We ran rev-vdW-DF2 on the rearrangement of Ti(NH<sub>2</sub>)I<sub>2</sub>* into Ti(HI)(NH)I* on the N/Ti termination of TiN(100) (remark: this method puts whole depositions too far uphill) and found that its reaction energy with each species adsorbed separately is 2.19 eV.

When gaseous InCl3(AsH3) (name: (arsine)trichloroindium) is calculated with ωB97M-V//ωB97X-D3(BJ) (remark: not checked against measurements), the ionization energy without geometry relaxation is 10.93 eV, the vertical electron affinity (VEA) is 0.43 eV, the electron affinity (adiabatic, anion in loosely held pieces) is 2.01 eV and the VDE of the anionic complex of weakly interacting fragments is 3.49 eV.

We ran r2SCAN meta-GGA on SiGe (space group F-43m) doped with 7.3×10²⁰ cm⁻³ Bi occupying 3.12% of the Si sublattice (ordered alloy, periodic array of neutral dopants, at the undoped r2SCAN lattice, no spin-orbit coupling) (remark: not checked against measurements; the Fermi level is uncertain) and found that its Fermi level position above the CBM is 0.211 eV.

We ran DD-RSH-CAM on Er at the Si position in 4H-SiC (on the 2a site with 4 C neighbours at a mean 1.88 Å) and found that its minimum Er–C interatomic distance in charge state +1 is 2.21 Å, its magnitude of the Er displacement from its lattice site for defect charge +1 is 0.22 Å, its minimum Er–C interatomic distance in charge state 0 is 2.19 Å, its magnitude of the Er displacement from its lattice site for defect charge 0 is 0.19 Å, its minimum Er–C interatomic distance in charge state -1 is 2.21 Å and its magnitude of the Er displacement from its lattice site for defect charge -1 is 0.06 Å.